First-principles data

DD-RSH-CAM predicts that Nb on Zn's site in Zn4SeS3 (P-43m) (an ordered alloy) has a minimum Nb–S interatomic distance in charge state +3 of 2.28 angstrom, a displacement of Nb from the lattice site in charge state +3 of 0.01 angstrom, a minimum Nb–S interatomic distance in charge state +2 of 2.33 angstrom, a displacement of Nb from the lattice site in charge state +2 of 0.05 angstrom, a minimum Nb–S interatomic distance in charge state +1 of 2.42 angstrom and a displacement of Nb from the lattice site in charge state +1 of 0.05 angstrom.
rev-vdW-DF2 on r2SCAN+rVV10 geometries gives the reaction Ge-S + H2 → Ge-H + H-S of one molecule with one Ge-S bond in amorphous GeS2 (at one 2.33 Å bond picked for a low transition state, with the attacked Ge bonded to 4 S, and the leaving S to 3 Ge at angles of 76° and 81° to the bond) (remark: not checked against measurements; a learned potential made the glass) an energy of the pre-reaction complex relative to the gas-phase molecule and the bare glass of -0.05 eV.